DFT results

Formula, Case, Theory, Remark, Reaction energy of the ligand's uptake [eV]
clean Cr2O3(01-12) surface, "reaction Cr(HCOO)* + HCOOH(g) → Cr(HCOO)2* + H* (on O) at a top Cr atom (originally bonded to 5 O), lateral cell area of 1.32 nm²", HSE06-D3(BJ)//r²SCAN+rVV10, not checked against measurements; a state may be metastable, -1.65
"fluorinated α-Al2O3(0001), with 10.2 F per nm²", "reaction Al* + F* + CH3COOH(g) → Al(CH3COO)* + HF(g) at a top Al atom (originally bonded to 3 F and 3 O), in a rebuilt form of the surface, 1.37 nm² cell", HSE06-D3(BJ)//r²SCAN+rVV10, "not checked against measurements; the surface has many rebuilt forms, and lower ones may exist", -1.44
β-phase ZrF4(100), "reaction Zr(OH)3* + F* + H2O(g) → Zr(OH)4* + HF(g) at a top Zr atom (originally bonded to 6 F), lateral cell area of 1.54 nm²", HSE06-D3(BJ)//r²SCAN+rVV10, not checked against measurements, 0.45
"fluorinated monoclinic ZrO2(-111), with 18.0 F per nm²", "reaction Zr* + F* + Htfac(g) → Zr(tfac)* + HF(g) (tfac = trifluoroacetylacetonate) at a top Zr atom (originally bonded to 6 F; already out on the surface, 6.4 Å from its lattice site), in a rebuilt form of the surface, 1.33 nm² cell", RPBE//r²SCAN+rVV10, "not checked against measurements; the surface has many rebuilt forms, and lower ones may exist; the surface is metastable, as it has a lower form", 0.60